1. aqueous Si(OSi(OH)3)2(OH)-OSi(OH)3, before reaction begins at the bond denoted by the dash: B3LYP-D4/C-PCM r(Si–O_leaving) 1.620 Å
2. intermediate in the aqueous cleavage of the Si-O bond of Si(NHSiH3)2(OH)-OSiH3 (a cluster model of silicon oxynitride) by HF2⁻, 3 further explicit waters, etchant at 1 mol/L, associative path; at this point: adduct: B3LYP-D4/C-PCM r(Si–O_leaving) 1.751 Å, Si–F bond distance (new bond) 1.783 Å, angle between the newly formed bond and the leaving-group bond 179 degrees
3. first intermediate in the aqueous cleavage of the Si-O bond of SiF3-OSi(OH)2F (a cluster model of SiO2) by F⁻, 3 further explicit waters, etchant at 1 mol/L, associative path; at this point: adduct: B3LYP-D4/C-PCM r(Si–O_leaving) 1.644 Å
4. gaseous Si(OMe)3(StBu), name: (tert-butanethiolato)trimethoxysilane: ωB97X-D3(BJ) centre-to-ligand Si–O distance 1.631 Å, d(Si–S) 2.106 Å, narrowest O–Si–O angle 107 degrees, max. bond angle O-Si-O 113 degrees, O-Si-S bond angle (min.) 106 degrees, maximum O-Si-S angle 115 degrees
5. intermediate in the aqueous cleavage of the Si-O bond of Si(CH3)3-OSiH3 (a cluster model of a low-k organosilicate) by F⁻, 3 further explicit waters, etchant at 1 mol/L, associative path; at this point: adduct: B3LYP-D4/C-PCM r(Si–O_leaving) 1.864 Å, Si–F bond distance (new bond) 1.923 Å, angle between the newly formed bond and the leaving-group bond 174 degrees
6. third transition state in the aqueous cleavage of the Si-O bond of Si(OH)3-OGe(OH)3 (a cluster model of SiGe's oxide) by HF with H3O⁺, 3 further explicit waters, etchant at 1 mol/L, its parts already together, associative path; at this point: Si-O breaks: B3LYP-D4/C-PCM r(Si–O_leaving) 2.299 Å, absolute value of the imaginary frequency 112 cm⁻¹
7. first transition state in the aqueous cleavage of the Si-O bond of SiF3-OB(OH)3⁻ (a cluster model of borosilicate glass) by F⁻, 3 further explicit waters, etchant at 1 mol/L, associative path; at this point: Si-F forms: B3LYP-D4/C-PCM (remark: continuum solvation is poor at so high a charge) r(Si–O_leaving) 1.562 Å, absolute value of the imaginary frequency 97 cm⁻¹, forming Si–F bond distance 2.586 Å, attack angle relative to the bond to the leaving group 84 degrees
8. first transition state in the aqueous cleavage of the Si-O bond of Si-OH at a corner of the cage Si4O6, whose other corners bear H (a cluster model of SiO2) by HF with H3O⁺, 3 further explicit waters, etchant at 1 mol/L, its parts already together, associative path; at this point: Si-F forms: B3LYP-D4/C-PCM r(Si–O_leaving) 1.622 Å, absolute value of the imaginary frequency 156 cm⁻¹, forming Si–F bond distance 2.203 Å, attack angle relative to the bond to the leaving group 80 degrees
9. gas-phase reaction Si(CH3)3(OCH3) + SiF(OH)(OSiH3)2 → Si(CH3)3(OSiF(OSiH3)2) + CH3OH, second reactant: a molecular model of a silanol beside a fluoride; surface modeled: silica: ωB97X-D3(BJ) d(Si-O) for the reacting bond of reactant 1 1.66 Å, MBO of the reacting Si–O bond in reactant 1 1.12, q$_{Hirshfeld}$(Si) in the first reactant 0.43 e, H–O bond length (reacting bond, second reactant) 0.96 Å, Mayer bond index for the H-O bond that reacts in the second reactant 0.93
10. second transition state in the aqueous cleavage of the Si-O bond of Si(OH)2-O in the ring Si(OH)2O(Si(OH)2O)2 (a cluster model of strained SiO2) by water (helped by H3PO4), 3 further explicit waters, etchant at 1 mol/L, associative path; at this point: Si-O breaks and 3 H transfers: B3LYP-D4/C-PCM r(Si–O_leaving) 1.898 Å, absolute value of the imaginary frequency 497 cm⁻¹
11. first transition state in the aqueous cleavage of the Si-O bond of SiF3-OB(OH)2 (a cluster model of borosilicate glass) by HF, 3 further explicit waters, etchant at 1 mol/L, associative path; at this point: Si-F forms and H transfer: B3LYP-D4/C-PCM r(Si–O_leaving) 1.589 Å, absolute value of the imaginary frequency 156 cm⁻¹, forming Si–F bond distance 2.381 Å, attack angle relative to the bond to the leaving group 81 degrees
12. second transition state in the aqueous cleavage of the Si-O bond of SiF3-OSi(OH)3 (a cluster model of SiO2) by HF with HCl, 3 further explicit waters, etchant at 1 mol/L, its parts already together, associative path; at this point: Si-O forms and H transfer: B3LYP-D4/C-PCM r(Si–O_leaving) 1.726 Å, absolute value of the imaginary frequency 67 cm⁻¹, forming Si–O bond distance 2.822 Å, attack angle relative to the bond to the leaving group 74 degrees
13. second intermediate in the aqueous cleavage of the Si-O bond of Si(OH)-O at a corner of the prism Si6O9, on the edge between its two triangles, whose other corners bear H (a cluster model of SiO2) by acid hydrolysis with H3O⁺, 3 further explicit waters, etchant at 1 mol/L, associative path; at this point: adduct: B3LYP-D4/C-PCM r(Si–O_leaving) 1.916 Å
14. second intermediate in the aqueous cleavage of the Si-O bond of Si(OH)2-O in the ring Si(OH)2O(Si(OH)2O)3 (a cluster model of SiO2) by water, 3 further explicit waters, in pure water, associative path; at this point: adduct: B3LYP-D4/C-PCM r(Si–O_leaving) 1.759 Å
15. second transition state in the aqueous cleavage of the Si-O bond of Si(OH)3-OSi(OH)3 (a cluster model of SiO2) by water (helped by acetic acid), 3 further explicit waters, etchant at 1 mol/L, associative path; at this point: 2 H transfers: B3LYP-D4/C-PCM r(Si–O_leaving) 1.905 Å, absolute value of the imaginary frequency 192 cm⁻¹
16. fourth transition state in the aqueous cleavage of the Si-O bond of Si(OH)3-OSn(OH)3 (a cluster model of a silicate of Sn) by water (helped by H3PO4), 3 further explicit waters, etchant at 1 mol/L, associative path; at this point: Si-O breaks: B3LYP-D4/C-PCM r(Si–O_leaving) 2.230 Å, absolute value of the imaginary frequency 131 cm⁻¹
17. first transition state in the aqueous cleavage of the Si-O bond of Si(OH)3-OH by HF, 1 further explicit water, etchant at 1 mol/L, associative path; at this point: Si-F forms and 2 H transfers: B3LYP-D4/C-PCM r(Si–O_leaving) 1.684 Å, absolute value of the imaginary frequency 192 cm⁻¹, forming Si–F bond distance 2.022 Å, attack angle relative to the bond to the leaving group 83 degrees
18. product complex of the gas-phase ligand exchange Ir(acac)(CO)2 + SiH2I2 → IrI(CO)2 + SiH2IOC(CH3)(CHC(CH3)(O)), singlet; acac: acetylacetonate: ωB97X-D3(BJ) Si-O internuclear distance for the bond formed in going from reactants to products 1.71 Å, Mayer bond order of the Si–O bond formed in the reaction 1.63
19. second transition state in the aqueous cleavage of the Si-O bond of Si(CH=CH2)(OH)2-OSiH3 (a cluster model of a low-k film or a silane's monolayer) by water (helped by H3PO4), 3 further explicit waters, etchant at 1 mol/L, associative path; at this point: H transfer: B3LYP-D4/C-PCM r(Si–O_leaving) 1.805 Å, absolute value of the imaginary frequency 498 cm⁻¹
20. homogeneous gas-phase protolytic reaction between SiH$_2$Cl$_2$ and CH$_3$CH(CH$_3$)OH producing SiHCl$_2$OCH(CH$_3$)$_2$ and H$_2$: ωB97X-D3(BJ) r_Si–O (new bond in product 1) 1.61 Å, Mayer's bond order for the new silicon-oxygen bond in the first-listed product 1.27, Si Hirshfeld charge (first product) 0.41 e, newly formed H–H bond length in the second product 0.76 Å, Mayer bond order between the two newly bonded H atoms of the second product 1.00
21. the intermediate in the aqueous cleavage of the Si-O bond of Si(OH)F2-OH by OH⁻, 3 further explicit waters, etchant at 1 mol/L, associative path; at this point: adduct: B3LYP-D4/C-PCM r(Si–O_leaving) 1.685 Å
22. second intermediate in the aqueous cleavage of the Si-O bond of Si(NHSiH3)(OSiH3)(OH)-OSiH3 (a cluster model of silicon oxynitride) by water (helped by H3PO4), 3 further explicit waters, etchant at 1 mol/L, associative path; at this point: adduct: B3LYP-D4/C-PCM r(Si–O_leaving) 1.649 Å
23. first transition state in the aqueous cleavage of the Si-O bond of Si(OH)3-OZr(OH)3 (a cluster model of a silicate of Zr) by H3PO4, 3 further explicit waters, etchant at 1 mol/L, associative path; at this point: Si-O forms: B3LYP-D4/C-PCM r(Si–O_leaving) 1.680 Å, absolute value of the imaginary frequency 133 cm⁻¹, forming Si–O bond distance 2.186 Å, attack angle relative to the bond to the leaving group 84 degrees
24. third intermediate in the aqueous cleavage of the Si-O bond of SiF3-OPO(OH)2 (a cluster model of phosphosilicate glass) by HF, 3 further explicit waters, etchant at 1 mol/L, associative path; at this point: adduct: B3LYP-D4/C-PCM r(Si–O_leaving) 2.011 Å